{"formula": "β-Si3N4(0001) surface with 6.0 NH2 and 6.0 NH groups per nm²", "case": "Hf atom (bonded to 4 I, and to N of the surface) of intact adsorbed HfI4, surface concentration Γ = 0.67 nm⁻²", "xc": "r2SCAN ΔSCF on r2SCAN+rVV10 geometries", "remark": "not checked against measurements; less sure for a transition metal in a compound", "Hf 4f7/2 initial-state shift vs. Hf bound to 4 I in HfI4(g) [eV]": -1.28}
{"formula": "fluorinated monoclinic HfO2(-111), with 18.3 F per nm²", "case": "surface Hf atom (bonded to 3 O and 4 F, and to I of the adsorbate; 1.9 Å below the adsorbate-free surface's top heavy atom) beside reacted HfI4 (split into HfI3 (on F) and I (on Hf)), coverage 0.76 per nm²", "xc": "r2SCAN ΔSCF on r2SCAN+rVV10 geometries", "remark": "its lab check passed, but had no case like this; the surface is metastable, as it has a lower form; other products may be lower; less sure for a transition metal in a compound", "Hf 4f7/2 CLS in the initial-state approximation, relative to the substrate peak [eV]": 0.63}